Calculated properties

DFT-PBEsol predicts that the RP-type layered perovskite Sr$_{4}$Hf$_{3}$O$_{10}$ ((001)-oriented film under 0% biaxial strain, space group P21/c, axes of the ideal Ruddlesden-Popper cell with a ≤ b, single domain, 0 K, constant strain) (remark: not checked against measurements; the Ruddlesden-Popper cell can't hold tilts that may lower it) has a lowest principal static permittivity of 20.2, a middle principal static permittivity of 25.8 and a highest principal static permittivity of 33.0.

DFT (LDA) gives the perovskite polymorph of KNbO$_{3}$ (single-domain (111) film, -2% epitaxial strain, R3m phase, pseudocubic setting a ≤ b ≤ c, T = 0 K, fixed strain) (remark: the same calculation in r2SCAN+rVV10 missed its lab check; the cell is polar, so this may be a frozen ferroelectric's response) a lowest principal static permittivity of 73.5, a middle principal static permittivity of 106 and a highest principal static permittivity of 106.

DFT-PBEsol predicts that the perovskite polymorph of GdScO$_{3}$ (single-domain (111) film, 0% epitaxial strain, P21/c phase, pseudocubic setting a ≤ b ≤ c, T = 0 K, fixed strain) (remark: not checked against measurements; functionals give different space groups) has a lowest principal static permittivity of 23.9, a middle principal static permittivity of 30.8 and a highest principal static permittivity of 33.6.

DFT-PBEsol predicts that perovskite BaTiO$_{3}$:Na,Ta (4 Na_Ba + 4 Ta_Ti per 8 f.u.) (single special quasirandom structure, zero stress, SG Cc, pseudocubic a ≤ b ≤ c, monodomain, 0 K, clamped) (remark: the same calculation in r2SCAN+rVV10 missed its lab check; the cell is polar, so this may be a frozen ferroelectric's response) has a lowest principal static permittivity of 94.4, a middle principal static permittivity of 121 and a highest principal static permittivity of 128.

r²SCAN+rVV10 with PBEsol's Born charges and ε∞ gives a perovskite-type BaTiO$_{3}$/BaSnO$_{3}$ superlattice with (110) interfaces (2 and 2 cation planes in turn, stress-free, space group Pma2, pseudocubic axes a ≤ b, single domain at 0 K and fixed strain) (remark: this method missed its lab check; the cell is polar, so this may be a frozen ferroelectric's response) a lowest principal static permittivity of 19.9, a middle principal static permittivity of 31.8 and a highest principal static permittivity of 64.6.

DFT (LDA) predicts that perovskite SrHfO3 with 1 In for Hf and 1 Ta for Hf in 8 formula units (lowest arrangement found, stress-free, space group P-1, pseudocubic axes a ≤ b ≤ c, single domain at 0 K and fixed strain) (remark: the same calculation in r2SCAN+rVV10 missed its lab check) has a lowest principal static permittivity of 25.5, a middle principal static permittivity of 29.6 and a highest principal static permittivity of 31.4.

DFT-PBEsol predicts that perovskite BaZrO$_{3}$:Mg,W (1 Mg_Zr + 1 W_Zr per 8 f.u.) (most stable configuration found, fully relaxed (zero stress), space group C2/m, a ≤ b ≤ c in pseudocubic setting, single domain, clamped, 0 K) (remark: the same calculation in r2SCAN+rVV10 missed its lab check) has a lowest principal static permittivity of 50.8, a middle principal static permittivity of 119 and a highest principal static permittivity of 141.

r²SCAN+rVV10 with PBEsol's Born charges and ε∞ predicts that perovskite-type BaZrO$_{3}$ in which carbon replaces 1 of the zirconium atoms in 8 formula units (zero-stress R3m structure, a$_{pc}$ ≤ b$_{pc}$ ≤ c$_{pc}$, single domain, fixed strain, T = 0 K) (remark: this method missed its lab check; a very soft mode makes the permittivity uncertain along one axis; the cell is polar, so this may be a frozen ferroelectric's response; its symmetry isn't settled) has a lowest principal static permittivity of 33.8, a middle principal static permittivity of 68.8 and a highest principal static permittivity of 68.8.

r²SCAN+rVV10 with PBEsol's Born charges and ε∞ predicts that TiO$_{2}$:V (anatase, 4 V in place of Ti plus 1 vacant Ti site per 16 f.u.) (space group C2, lowest-energy configuration sampled, fully relaxed at zero pressure, a ≤ b in the parent anatase frame, single domain, strain held fixed, 0 K) (remark: this method missed its lab check; the cell is polar, so this may be a frozen ferroelectric's response) has a lowest principal static permittivity of 24.9, a middle principal static permittivity of 99.7 and a highest principal static permittivity of 105.

DFT (LDA) predicts that perovskite-type SrHfO$_{3}$ in which germanium replaces 1 of the hafnium atoms in 8 formula units (zero-stress P$\bar{1}$ structure, a$_{pc}$ ≤ b$_{pc}$ ≤ c$_{pc}$, single domain, fixed strain, T = 0 K) (remark: the same calculation in r2SCAN+rVV10 missed its lab check; functionals give different space groups) has a lowest principal static permittivity of 26.4, a middle principal static permittivity of 26.4 and a highest principal static permittivity of 39.5.

DFT (LDA) predicts that perovskite SrTiO$_{3}$:Ba,Zr (2 Ba_Sr + 2 Zr_Ti per 8 f.u.) (single special quasirandom structure, zero stress, SG Cc, pseudocubic a ≤ b ≤ c, monodomain, 0 K, clamped) (remark: the same calculation in r2SCAN+rVV10 missed its lab check; the cell is polar, so this may be a frozen ferroelectric's response; omits the quantum motion that keeps real SrTiO3 non-polar) has a lowest principal static permittivity of 52.8, a middle principal static permittivity of 95.0 and a highest principal static permittivity of 101.

DFT-PBEsol gives SrHfO$_{3}$ perovskite with 2 Na on Sr sites and 1 oxygen vacancy per 8 f.u. (lowest-energy config. found, stress = 0, SG Pm, pseudocubic a ≤ b ≤ c, single domain, 0 K, const. strain) (remark: the same calculation in r2SCAN+rVV10 missed its lab check) a lowest principal static permittivity of 23.8, a middle principal static permittivity of 29.2 and a highest principal static permittivity of 30.5.